{"formula": "gaseous CuCl", "case": "N2 bath gas at 100 Pa, reactant at 10 Pa", "xc": "unimolecular rate theory on ωB97M-V//PBE0-D3(BJ)", "remark": "this method missed its lab check on main-group rates; the vapour is mostly oligomers, which may decompose faster; faster routes may be missing", "log10 of an upper bound on the total one-step unimolecular decomposition rate by way of monomers in s⁻¹ (100 °C)": -62.0, "log10 of an upper bound on the total one-step unimolecular decomposition rate by way of monomers in s⁻¹ (200 °C)": -45.8, "log10 of an upper bound on the total one-step unimolecular decomposition rate by way of monomers in s⁻¹ (300 °C)": -35.3, "log10 of an upper bound on the total one-step unimolecular decomposition rate by way of monomers in s⁻¹ (400 °C)": -27.9}
{"formula": "gaseous CuI", "case": "10 Pa in 100 Pa of N2", "xc": "unimolecular rate theory on PBE0-D3(BJ)", "remark": "the same calculation in ωB97M-V missed its lab check on main-group rates; the vapour is mostly oligomers, which may decompose faster; faster routes may be missing", "log10 of an upper bound on the total one-step unimolecular decomposition rate by way of monomers in s⁻¹ (100 °C)": -46.2, "log10 of an upper bound on the total one-step unimolecular decomposition rate by way of monomers in s⁻¹ (200 °C)": -33.4, "log10 of an upper bound on the total one-step unimolecular decomposition rate by way of monomers in s⁻¹ (300 °C)": -25.0, "log10 of an upper bound on the total one-step unimolecular decomposition rate by way of monomers in s⁻¹ (400 °C)": -19.1}